Computed values

In2PtRu2Hf (No. 123), partner: GaN(10-10) by r²SCAN -> work of adhesion to GaN(10−10) (r2SCAN) 2.00 J/m^2, wetting ratio on GaN(10−10) (r2SCAN) 0.61